Simulation summary

With r2SCAN+rVV10, we obtain for Al(001) on Mo2C(111) (ζ-Fe2N structure) an interface spacing of 1.06 Å.
With r2SCAN+rVV10, we obtain for the La2SiO5(100)/Pt(001) interface an interface spacing of 2.20 Å.
With r2SCAN+rVV10, we obtain for the MgO(110)/Bi(0001) interface an interface spacing of 2.61 Å.
With r2SCAN+rVV10, we obtain for the Sn-terminated CaSnO3(010)/Ni(001) interface an interface spacing of 1.61 Å.
With r2SCAN+rVV10, we obtain for the MgSiN2(100)/Pd(001) interface an interface spacing of 1.88 Å.
Calculations on the Zr-terminated CaZrO3(010)/In(101) interface with r2SCAN+rVV10 yield an interface spacing of 2.57 Å.
With r2SCAN+rVV10, we obtain for the CaO(110)/TiAl(101) interface an interface spacing of 2.45 Å.
Calculations on the baddeleyite-type ZrO2(111)/CuAu(101) interface with r2SCAN+rVV10 yield an interface spacing of 1.87 Å.
With r2SCAN+rVV10, we obtain for the AlPO4(10−12)/CuZn(110) interface an interface spacing of 2.20 Å.
With r2SCAN+rVV10, we obtain for Sn(100) on BeAl2O4(100) (olivine structure) an interface spacing of 2.22 Å.
Calculations on the KCl(001)/W(110) interface with r2SCAN+rVV10 yield an interface spacing of 2.84 Å.
Calculations on V(110) on SrHfO3(001) (orthorhombic perovskite structure) with r2SCAN+rVV10 yield an interface spacing of 1.39 Å.
With r2SCAN+rVV10, we obtain for the ZnTiO3(0001)/Sn(100) interface an interface spacing of 2.22 Å.
Calculations on Ta(110) on N-ended TaN(11−21) (ε-TaN structure) with r2SCAN+rVV10 yield an interface spacing of 0.96 Å.
With r2SCAN+rVV10, we obtain for the anatase-type TiO2(001)/Ta(110) interface an interface spacing of 1.17 Å.
Calculations on the MgWO4(010)/Ir(111) interface with r2SCAN+rVV10 yield an interface spacing of 2.23 Å.